At the r²SCAN level, a (11-20) slab of BaLaNO (space group R3m, no. 160) (5.7 Å film) shows an ionization energy of 2.19 eV.
According to BLYP, a (010) slab of yttrium orthoniobate (YNbO<sub>4</sub>) (space group P2/c, no. 13) (5.4 Å film) has an ionization energy of 6.70 eV.
According to HSE12, a (010) surface slab of Ca<sub>2</sub>PbSnO<sub>6</sub> (about 12 Å thick (on the ordered crystal's own axes), with Se for the outermost O) has an ionization energy of 7.29 eV.
According to r²SCAN, a (11-20) slab of CsRbLa<sub>2</sub>O<sub>4</sub> (space group P-6m2, no. 187) (3.7 Å film) has an ionization energy of 3.10 eV.
According to HSEsol, a (10-10) slab of CaAgBi (space group P6<sub>3</sub>mc, no. 186) (8.3 Å film) has an ionization energy of 4.39 eV.
At the LDA level, a (001) slab of ScAgTe<sub>2</sub> (space group P-42<sub>1</sub>m, no. 113) (13.7 Å film) shows an ionization energy of 5.31 eV.
According to PBEsol, a (010) slab of Cd<sub>4</sub>S<sub>3</sub>Se (space group C2/m, no. 12) (3.9 Å film) has an ionization energy of 5.35 eV.
At the HSE06 level, a (100) slab of Cd<sub>2</sub>HgTe<sub>3</sub> (space group Imm2, no. 44) (9.2 Å film) shows an ionization energy of 5.63 eV.